the lithium titanium chloride LiTiCl4 (#119) was studied in r2SCAN+U, where its maximum on-site magnetic moment equals 0.83 μB, its net magnetization equals 0.00 T and its lowest energy among non-FM spin configurations, referenced to FM equals -17 meV per magnetic atom.

SrMn2As2 (P-3m1) was studied in r2SCAN, where its formation enthalpy equals -0.93 eV per atom.

Within r2SCAN, NNaO3 (#194) is found to have a D_calc of 1.91 g cm⁻³ and an E_coh of 3.81 eV per atom. Measurements on NNaO3 (R-3c) find a density of 2.26 g/cm³ (293 to 298 K) and a cohesive energy of 1795.4 kJ/mol (enthalpy of atomisation at 298.15 K).

Within PBE, α-O8P2Sr3 is found to have a calculated E_gap of 5.43 eV.

Within r2SCAN+D4, Cl4O3SSe (#2) is found to have a formation enthalpy of -0.79 eV per atom.

BaN2Si (#64) was studied in r2SCAN+rVV10, where its G equals 42 GPa and its elastic modulus (E) equals 111 GPa.

CaZnSn (P63mc) was studied in r2SCAN, where its calculated E_gap equals 0.00 eV.

Within r2SCAN, Li2Mg4GeAs2 (Imm2) is found to have a D_calc of 3.03 g cm⁻³, an E_hull (compound itself excluded from the hull) of 22 meV per atom and an E_coh of 2.87 eV per atom.

Within PBE, F2KLuO (#123) is found to have a D_calc of 5.31 g cm⁻³ and an E_coh of 5.31 eV per atom.

NiICl (I4/m) was studied in r2SCAN+rVV10, where its formation enthalpy equals -0.68 eV per atom.

MnRhO3 (R-3) was studied in r2SCAN+rVV10, where its volume equals 10.3 Å^3/atom.

the magnesium iridium antimonide MgIrSb (#216) was studied in PBE, where its D_calc equals 9.11 g cm⁻³, its E_hull (compound itself excluded from the hull) equals -13 meV per atom, its E_coh equals 4.21 eV per atom and its D(EF) equals 0.62 per eV per atom.

the gadolinium cobalt manganese oxide Gd2CoMnO6 (#14) was studied in PBE, where its calculated E_gap equals 0.31 eV.

the technetium iron silicide Tc2FeSi (#225) was studied in r2SCAN, where its magnetic moment equals 0.00 μB/atom.

the rubidium lutetium magnesium selenide RbLuMg2Se4 (#166) was studied in r2SCAN+rVV10, where its magnetic moment equals 0.00 μB/atom.

Within r2SCAN, LuCmO3 (#63) is found to have a D_calc of 11.45 g cm⁻³ and an E_coh of 6.94 eV per atom.